First-principles data

compound & symmetry & case & theory & remark & result \\
\hline
V5Cr4Zn & P4/mmm & - & HISS & - & calculated band gap 0.0 eV \\
Ba3Cu2O6(101) surface & I4/mmm, No. 139 & 3.8 Å slab & optPBE-vdW & - & density of states within about 0.2 eV of the Fermi level 0.875 states/eV per atom \\
MgCd2Hg2Te5 & R3m & (11-20) surface, 6.9 Å film & DFT-HSE06 & - & electron affinity 3.7 eV \\
Mg6ZnIn2(10-10) surface & P-62m, No. 189 & 7.0 Å slab & DFT-r2SCAN & - & surface energy 0.7 J/m² \\
red lead & Pbam, No. 55 & Tl_Pb defect (site 1 of 2), 16.7% Tl doping & DFT-r2SCAN & - & lattice constant c 3.477 Å; mean distance from the doped site to its 6 nearest neighbours 2.290 Å; change in volume per atom -1.523 % \\
HfTaCN(11-20) surface & P3m1, No. 156 & 9.3 Å slab & DFT-HSE06 & doubtful: it includes the strain energy of another functional's geometry & surface energy 3.3 J/m² \\
BaSrCaFeO6 & F-43m, No. 216 & neutral H_i defect, 30-atom supercell, elemental reference states & DFT-PBEsol & - & formation energy -1.9 eV \\
Mg2SiO4 & P-3m1 & Nb substituting for Si, 1 in 6 & PBEsol+SOC & - & net spin moment of the cell 0.999 μB; largest spin moment on one atom 0.709 μB; largest orbital moment on one atom, in size 0.711 μB \\
MgScPtAu & F-43m, No. 216 & Cd_Au defect, 1-in-16 replacement & r2SCAN+D3(BJ)-ATM & - & substitution energy 0.9 eV \\
TaSnPtS6 & P1, No. 1 & vanadium substitutional on Ta, 1-in-4 replacement & r2SCAN+rVV10 & - & spin polarisation near the Fermi level -2.33 %; net spin moment of the cell 2.027 μB; largest spin moment on one atom 2.087 μB \\
MnNiSTe & R3m, No. 160 & two-dimensional structure, 2-layer stack & rVV10 & - & cleavage energy 0.5 J/m² \\
Ti3Al7 & C2/m & (110) surface, 15.0 Å film & SCAN+rVV10 & - & work function 4.1 eV \\
V6MnRu & Amm2, No. 38 & neutral vanadium-on-Mn antisite defect, 32-atom simulation cell & DFT-r2SCAN & - & density of states within about 0.4 eV of the Fermi level 0.926 states/eV per atom \\
CsYbS2 & R-3m & (11-20) surface, 5.9 Å film & SCAN+rVV10 & 4f levels left out & calculated smallest direct gap 2.175 eV \\
AuAg6Zn2 & C2/m, No. 12 & - & DFT-PBEsol & - & formation energy -0.1 eV per atom \\
PdNi4S8(001) surface & F-43m, No. 216 & 4.7 Å slab & DFT-r2SCAN & - & ionization potential 5.5 eV \\